PET-OMat-S+D3(BJ) (machine-learned potential) gives Ag2HgGeTeSSe2 (P1, no. 1) an energy of mixing from Ag2HgGeS2Se2 and Ag2HgGeTe2Se2 in the C2 structure of 5.331 meV/atom.